At the GGA-PBEsol level, an anatase cell of 8 TiO$_{2}$ units in which gallium replaces 2 of the titanium atoms and chlorine replaces 2 of the oxygen atoms (most favorable arrangement found, P21 symmetry, no external stress, a ≤ b in the ideal anatase frame) (remark: the same calculation in r2SCAN+rVV10 missed its lab check; the anatase cell is probably only metastable) shows a soft-mode frequency along a of 290 cm-1, a soft-mode frequency along b of 290 cm-1, a soft-mode frequency along c of 175 cm-1, a soft-mode share of the ionic permittivity along a of 0.12, a soft-mode share of the ionic permittivity along b of 0.12 and a soft-mode share of the ionic permittivity along c of 0.13. At the ωB97X-D3(BJ) level, the gas-phase silylation reaction GeH$_{4}$ + Si$_{2}$H$_{6}$ → GeH$_{3}$SiH$_{3}$ + SiH$_{4}$ shows an activation entropy at 298 K and 1 bar (from separated reactants, singlet path) of -127.2 J/(mol K) and a zero-point contribution to the activation enthalpy (from separated reactants, singlet path) of 2.9 kJ/mol.